Calculated properties

Task: estimate the LDA result for the (10-10) surface of ScZr8 (P6/mmm) (7.4 Å film).
Answer: work function 3.75 eV

Q: What does PBEsol give for a (11-20)-oriented YCr2O6 surface (#162) (9.8-Å-thick slab)?
A: The net moment is 0.33 μB per atom.

Task: estimate the r2SCAN result for a Ta atom occupying a La lattice site in fergusonite LaNbO4 (#15) (sublattice concentration 1/4).
Answer: lattice constant a 7.357 Å, lattice constant b 11.16 Å, lattice constant c 5.214 Å, mean distance from the doped site to its 8 nearest neighbours 2.134 Å and change in volume per atom -9.261 %

Task: estimate the r2SCAN result for As substituting for S (site 2 of 3) in Mg2Pb4S3Se3 (P1) (1 in 6).
Answer: calculated widest gap near the Fermi level 0.551 eV and calculated gap between filled and empty levels 0.000 eV

Q: What does PBEsol give for YPd2Si (#62)?
A: The energy of formation is -1.03 eV per atom.

Q: What does r2SCAN give for Cl substituting for F in MgTl2MnF6 (Fm-3m) (1 in 18)?
A: The mean distance from the doped site to its 2 nearest neighbours is 2.449 Å and the change in volume per atom is 4.152 %.

Task: estimate the HISS+SOC result for a (010)-oriented Y2IrNi surface (#11) (4.1-Å-thick slab).
Answer: calculated band gap 0.00 eV

Task: estimate the HSE06 result for a (010)-oriented Sr2Ni2Sn2N surface (#12) (8.3-Å-thick slab) (remark: doubtful: it includes the strain energy of another functional's geometry).
Answer: surface energy 1.00 J/m²

Q: What does LDA give for the (100) surface of MgPd8 (I4/mmm) (8.2 Å film)?
A: The work function is 5.07 eV.

Task: estimate the PBEsol+D3 result for LiSrAs (#62).
Answer: calculated smallest direct gap 1.076 eV

Q: What does PBEsol give for a neutral O vacancy in Sr2ScRuO6 (#148) (periodic cell with 30 atoms) (remark: not the ground state)?
A: The density of states within about 0.4 eV of the Fermi level is 0.306 states/eV per atom, the spin polarisation near the Fermi level is -43.74 %, the net spin moment of the cell is 7 μB and the largest spin moment on one atom is 1.355 μB.

Task: estimate the PET-OMAD-S (machine-learned potential) result for Al2ScCd (#139).
Answer: bulk modulus 74 GPa

Q: What does r²SCAN+SOC give for a neutral Pd vacancy in Zr3Pd2In (#123) (periodic cell with 24 atoms)?
A: The density of states within about 0.4 eV of the Fermi level is 0.891 states/eV per atom.

Task: estimate the PBEsol result for CaLaO4 (#8).
Answer: lattice constant a 6.804 Å, lattice constant b 3.990 Å, lattice constant c 6.492 Å, density 4.615 g/cm³, mean distance to the nearest neighbour 2.000 Å and β of the conventional cell 97.22 °

Q: What does PBEsol give for a Cl atom occupying a S lattice site (site 3 of 4) in Rb2AgAsS4 (#2) (sublattice concentration 1/16)?
A: The net spin moment of the cell is 1 μB and the largest spin moment on one atom is 0.154 μB.

Task: estimate the SG4 result for a (100)-oriented Ga2STe2 surface (#44) (12.3-Å-thick slab).
Answer: calculated band gap 1.62 eV

Task: estimate the PET-OMAD-S+D3(BJ) (machine-learned potential) result for ordered Sn0.5Si2.5N4 (#216).
Answer: longitudinal speed of sound in a polycrystal 10.34 km/s, transverse speed of sound in a polycrystal 6.151 km/s and elastic Debye temperature 976.8 K

Task: estimate the r²SCAN+D3(BJ)-ATM result for a neutral Te vacancy (site 2 of 3) in MgZn5S3Te3 (P3m1) (36-atom cell, from the pure elements).
Answer: defect formation energy 3.01 eV

Q: What does HSE06 give for a nanosheet of Ni5SiSe2?
A: The work function is 4.95 eV.

Q: What does r2SCAN give for a (001)-oriented CsBH4 surface (#216) (3.6-Å-thick slab)?
A: The ionization potential is 6.56 eV.

Q: What does TASK give for a (100) slab of Ti2In5 (thickness ≈ 10 Å) (remark: doubtful: the cells may be in different spin or electronic states, so their differences needn't come from the stated change)?
A: The work function is 3.54 eV.

Task: estimate the HISS result for a (010)-oriented LiC2HO2 surface (#2) (9.4-Å-thick slab).
Answer: calculated smallest direct gap 5.365 eV

Task: estimate the HSE06 result for the (110) surface of Ta2Ru3IrAl2 (P4mm) (6.5 Å film).
Answer: work function 4.73 eV

Task: estimate the HSE06 result for a Rh atom occupying a Sr lattice site (10-fold site) in palmierite-type Sr3V2O8 (sublattice concentration 1/6) (remark: doubtful: differences from other cells or methods may come from unequal k-meshes, smearings or other settings).
Answer: largest spin moment on one atom 2.287 μB

Task: estimate the HISS result for a (110)-oriented IrCoPtAl surface (#99) (3.9-Å-thick slab).
Answer: calculated band gap 0.00 eV

Q: What does PET-OMat-S (machine-learned potential) give for a neutral Co antisite on the Ag site (next to 6 Ag, 3 Co and 3 Cu) in Co2Ag2Cu (#160) (vs. pure elements, 35 atoms/cell)?
A: The defect formation energy is 0.03 eV.

Task: estimate the HSE06+D3 result for a sheet of Mo2SSeTe2 (Cm) (2 layers).
Answer: calculated band gap 1.58 eV

Task: estimate the HISS result for a (110)-oriented Hf3MnN surface (#63) (12.4-Å-thick slab).
Answer: net moment 0.58 μB per atom

Q: What does HSE06 give for a neutral Ge antisite on the Si site (next to 4 Sn) in ordered Sn0.5Ge0.1Si0.4 (#8) (vs. pure elements, 30 atoms/cell) (remark: doubtful: it includes the strain energy of another functional's geometry)?
A: The defect formation energy is -0.22 eV.

Task: estimate the PBEsol result for MgHgZnTe3 (#44).
Answer: shear modulus (Hill average) 15.12 GPa, Young's modulus (Hill average) 40.54 GPa, Poisson's ratio (Hill average) 0.340, longitudinal speed of sound in a polycrystal 3.270 km/s, transverse speed of sound in a polycrystal 1.609 km/s and elastic Debye temperature 169.6 K

Task: estimate the r2SCAN result for a Nb atom occupying a W lattice site in ordered W0.5Mo0.5Pd2 (#123) (sublattice concentration 1/9).
Answer: lattice constant a 2.756 Å, lattice constant c 11.88 Å, mean distance from the doped site to its 12 nearest neighbours 2.765 Å and change in volume per atom 0.253 %

Task: estimate the PBEsol result for ordered Cd0.8Zn0.2Se (#160).
Answer: bulk modulus 54 GPa